First-principles data

| compound | space group | case | functional | remark | surface energy per unit area [J/m^2] |
|---|---|---|---|---|---|
| TaGe | P213 | (001) surface, 5.1 Å film | HSE06 hybrid DFT | doubtful: it includes the strain energy of another functional's geometry | 2.02 |
| Ba3Ag2Sn2 | C2/m | (010) surface, 12.4 Å film | GGA-PBEsol | - | 0.64 |
| (001)-oriented Ba7GaBi2O2 surface | I4/mmm | 14.4 Å slab | GGA-PBEsol | - | 0.31 |
| (100)-oriented AgZnPO4 surface | I-4 | 10.2 Å slab | HSEsol | doubtful: it includes the strain energy of another functional's geometry | 0.58 |
| Co2Ge | P4/nmm | (001) surface, 11.7 Å film | rev-vdW-DF2 | doubtful: it includes the strain energy of another functional's geometry | 1.36 |
| (110)-oriented HfZrAuAg surface | P4mm | 7.3 Å slab | SCAN+rVV10 | doubtful: it includes the strain energy of another functional's geometry | 1.83 |
| wolframite-type GaTaO4 | P2/c | (001) surface, 5.0 Å film | HSE06 hybrid DFT | - | 1.27 |
| (11-20)-oriented CoPtNiSi3 surface | R3m | 7.4 Å slab | r2SCAN meta-GGA | doubtful: the cells may differ in a second way, such as a distortion that only some of them made, so their differences needn't come from the stated change | 1.69 |
| (10-10)-oriented O3-LiMoO2 surface | - | 4.8 Å slab | GGA-PBEsol | - | 1.61 |
| (010)-oriented Hf2ZrRhAu2Al3 surface | Amm2 | 5.8 Å slab | GGA-PBEsol | - | 2.15 |
| ZnInNO | Pmc21 | (010) surface, 5.8 Å film | r2SCAN meta-GGA | doubtful: the cells may differ in a second way, such as a distortion that only some of them made, so their differences needn't come from the stated change | 0.62 |
| (10-10)-oriented MgScPt surface | P-62m | 18.4 Å slab | HSE06 hybrid DFT | doubtful: it includes the strain energy of another functional's geometry | 1.28 |
| (010)-oriented Pb2CdSeTe2 surface | Imm2 | 9.3 Å slab | PET-OMat-S (machine-learned potential) | - | 0.15 |
| (110)-oriented Cs2RbFeF6 surface | Fm-3m | 9.7 Å slab | CHGNet 0.3.0 (machine-learned potential) | - | 0.26 |
| (11-20)-oriented K6AsBi surface | P-6m2 | 8.9 Å slab | r2SCAN meta-GGA | - | 0.30 |
| (100)-oriented MgHgSe2 surface | Pna2_1 | 3.7 Å slab | r2SCAN meta-GGA | - | 0.28 |
| (100)-oriented Ag5Cu2 surface | C2/m | 4.7 Å slab | HSE06 hybrid DFT | doubtful: it includes the strain energy of another functional's geometry | 1.00 |
| (11-20)-oriented CaZnPH surface | P6_3mc | 4.0 Å slab | GGA-PBEsol | - | 0.76 |
| (11-20)-oriented Ba2Pt surface | R-3m | 9.0 Å slab | r2SCAN meta-GGA | - | 0.52 |
| IrAgGe2 | Pmn21 | (100) surface, 3.7 Å film | optB88-vdW | doubtful: it includes the strain energy of another functional's geometry | 1.02 |
| Fe3PtNi2 | P4/mmm | (110) surface, 5.5 Å film | GGA-PBEsol | - | 2.57 |
| (100)-oriented BaCaPt surface | P4/nmm | 11.8 Å slab | MACE-MPA-0 (machine-learned potential) | - | 0.35 |
| VRhNiZn | P4mm | (110) surface, 3.8 Å film | GGA-PBEsol | - | 2.31 |
| (110)-oriented CsKAgSb surface | Ama2 | 7.7 Å slab | r2SCAN+D3(BJ) | - | 0.51 |
| Ba2Cu3O5 | Immm | (010) surface, 5.9 Å film | HISS | doubtful: it includes the strain energy of another functional's geometry | 0.76 |
| (001)-oriented CoCu3Sn6 surface | P2_1/c | 18.2 Å slab | r2SCAN meta-GGA | - | 0.78 |
| (111)-oriented vacancy-ordered double perovskite Cs2TeBr6 surface | - | 6.3 Å slab | r2SCAN meta-GGA | - | 0.08 |
| (11-20)-oriented TiSi2C3 surface | P3m1 | 4.7 Å slab | r2SCAN+rVV10 | - | 2.76 |
| (110)-oriented V5Cr4 surface | I4/mmm | 6.1 Å slab | mBEEF | doubtful: it includes the strain energy of another functional's geometry | 2.99 |
| (001)-oriented Ti5In6 surface | Immm | 19.8 Å slab | GGA-PBEsol | - | 1.48 |
| (110)-oriented M-fergusonite SmNbO4 surface | - | 9.7 Å slab | GGA-PBEsol | - | 0.96 |
| (010)-oriented Sr2Bi2O2Te3 surface | C2/m | 8.5 Å slab | r2SCAN meta-GGA | - | 0.49 |